Calculated properties

With HSE, we obtain for a defect pair of substitutional As on the Si site and the Si vacancy in 4H-SiC (4H polytype, charge -2, spin 1/2, on the quasi-cubic site of Si and the quasi-cubic site of Si, about C1 symmetry, nucleus: C with 4 Si at 1.87 to 1.91 Å, 2.92 Å from the atom with the most spin) a principal ¹³C hyperfine value (smallest in size) of 13.9 MHz, a principal ¹³C hyperfine value (middle in size) of 14.1 MHz, a principal ¹³C hyperfine value (largest in size) of 24.4 MHz and a core-polarization part of the isotropic ¹³C hyperfine coupling of -3.25 MHz.
With HSE, we obtain for a B-vacancy complex in C (No. 227) (charge -1, spin 1, about C3v symmetry, nucleus: C with 4 C at 1.51 to 1.56 Å, 1.51 Å from the atom with the most spin, mean of 3 alike) a principal ¹³C hyperfine value (smallest in size) of -7.94 MHz, a principal ¹³C hyperfine value (middle in size) of -9.80 MHz, a principal ¹³C hyperfine value (largest in size) of -10.1 MHz and a core-polarization part of the isotropic ¹³C hyperfine coupling of 1.13 MHz.
With HSE, we obtain for C on O's site in wurtzite ZnO (P63mc) (charge -1, spin 1/2, about C1 symmetry, nucleus: C with 4 Zn at 1.95 to 1.97 Å, part of the defect and with the most spin) a principal ¹³C hyperfine value (smallest in size) of -15.7 MHz, a principal ¹³C hyperfine value (middle in size) of -16.2 MHz, a principal ¹³C hyperfine value (largest in size) of 148 MHz and a core-polarization part of the isotropic ¹³C hyperfine coupling of -64.9 MHz.
Calculations on C on N's site next to a vacancy of N in wurtzite AlN (P63mc) (charge +1, spin 1/2, about Cs symmetry, nucleus: C with 4 Al at 1.85 to 1.99 Å, part of the defect, 4.44 Å from the atom with the most spin) with HSE yield a principal ¹³C hyperfine value (smallest in size) of 7.60 MHz, a principal ¹³C hyperfine value (middle in size) of 7.90 MHz, a principal ¹³C hyperfine value (largest in size) of 41.9 MHz and a core-polarization part of the isotropic ¹³C hyperfine coupling of -12.8 MHz.
Calculations on a defect pair of substitutional C on the N site and O at an interstitial site in beta-Si3N4 (No. 176) (charge +2, spin 1/2, on the N site with 3 Si at a mean 1.73 Å, about C1 symmetry, nucleus: C with 1 O at 1.38 Å, 1 N at 1.46 Å and 1 Si at 1.85 Å, part of the defect and with the most spin) with HSE yield a principal ¹³C hyperfine value (smallest in size) of 43.7 MHz, a principal ¹³C hyperfine value (middle in size) of 44.3 MHz, a principal ¹³C hyperfine value (largest in size) of 275 MHz and a core-polarization part of the isotropic ¹³C hyperfine coupling of -89.2 MHz.